crystal & symmetry & theory & result \\
\hline
orthorhombic Ca$_{2}$SnO$_{4}$ & Imma, No. 74 & r2SCAN & rms atomic displacement of calcium per Cartesian direction at 298 K 0.081 Å; rms atomic displacement of tin per Cartesian direction at 298 K 0.066 Å; rms atomic displacement of oxygen per Cartesian direction at 298 K 0.082 Å \\
orthorhombic RbI$_{3}$ & Pnma, No. 62 & r²SCAN+rVV10 & rms atomic displacement of rubidium per Cartesian direction at 298 K 0.209 Å; rms atomic displacement of iodine per Cartesian direction at 298 K 0.186 Å \\
tetragonal BeCdGe$_{2}$As$_{4}$ & I-4, No. 82 & r2SCAN & rms atomic displacement of beryllium per Cartesian direction at 298 K 0.105 Å; rms atomic displacement of cadmium per Cartesian direction at 298 K 0.109 Å; rms atomic displacement of germanium per Cartesian direction at 298 K 0.088 Å; rms atomic displacement of arsenic per Cartesian direction at 298 K 0.089 Å \\
TmVO3 & Pnma & r²SCAN+U & rms atomic displacement of thulium per Cartesian direction at 298 K 0.066 Å; rms atomic displacement of vanadium per Cartesian direction at 298 K 0.056 Å; rms atomic displacement of oxygen per Cartesian direction at 298 K 0.074 Å \\
monoclinic Tl$_{2}$PbHfS$_{4}$ & C2/c, No. 15 & r²SCAN+rVV10 & rms atomic displacement of thallium per Cartesian direction at 298 K 0.152 Å; rms atomic displacement of lead per Cartesian direction at 298 K 0.124 Å; rms atomic displacement of hafnium per Cartesian direction at 298 K 0.096 Å; rms atomic displacement of sulfur per Cartesian direction at 298 K 0.107 Å \\
trigonal FePtSbO$_{6}$ & P-31c, No. 163 & r²SCAN+U & rms atomic displacement of iron per Cartesian direction at 298 K 0.064 Å; rms atomic displacement of platinum per Cartesian direction at 298 K 0.048 Å; rms atomic displacement of antimony per Cartesian direction at 298 K 0.053 Å; rms atomic displacement of oxygen per Cartesian direction at 298 K 0.069 Å \\
rhombohedral Cr$_{4}$Se$_{3}$S$_{3}$ & R3, No. 146 & r2SCAN & rms atomic displacement of chromium per Cartesian direction at 298 K 0.076 Å; rms atomic displacement of selenium per Cartesian direction at 298 K 0.078 Å; rms atomic displacement of sulfur per Cartesian direction at 298 K 0.079 Å \\
BaZr2O5 & C2/m & r2SCAN & rms atomic displacement of barium per Cartesian direction at 298 K 0.115 Å; rms atomic displacement of zirconium per Cartesian direction at 298 K 0.068 Å; rms atomic displacement of oxygen per Cartesian direction at 298 K 0.101 Å \\